{"formula": "monoclinic V3YBa2O11", "sg": "No. 14", "xc": "r2SCAN+U", "net magnetization [μB per atom]": 0.00}
{"formula": "1T-Nb2CS2", "sg": "No. 164", "xc": "vdW-DF-cx", "net magnetization [μB per atom]": 0.00}
{"formula": "tetragonal Ta7AuBa8O16N8", "sg": "No. 99", "xc": "r²SCAN", "net magnetization [μB per atom]": 0.00}
{"formula": "La2Au5Ge3", "sg": "P4mm", "xc": "r²SCAN", "net magnetization [μB per atom]": 0.00}
{"formula": "Sc3IrO6", "sg": "R-3", "xc": "r²SCAN", "net magnetization [μB per atom]": 0.00}
{"formula": "Cu2ZnSnSe3S", "sg": "P1", "xc": "HSEsol", "net magnetization [μB per atom]": 0.00}
{"formula": "orthorhombic Os2ThSiC", "sg": "No. 63", "xc": "r²SCAN", "net magnetization [μB per atom]": 0.00}
{"formula": "trigonal GaSc18Y8N27", "sg": "No. 156", "xc": "HSE06", "net magnetization [μB per atom]": 0.00}
{"formula": "tetragonal In15Cd8RuGe8As32", "sg": "No. 82", "xc": "r2SCAN+rVV10", "net magnetization [μB per atom]": 0.00}
{"formula": "hexagonal Al3RhSc3Ge2", "sg": "No. 189", "xc": "r2SCAN+rVV10", "net magnetization [μB per atom]": 0.00}
{"formula": "triclinic Al7In8Cu16AsSe16S16", "sg": "No. 1", "xc": "r2SCANh", "net magnetization [μB per atom]": 0.00}
{"formula": "hexagonal Ta2ZrB6", "sg": "No. 191", "xc": "r²SCAN", "net magnetization [μB per atom]": 0.00}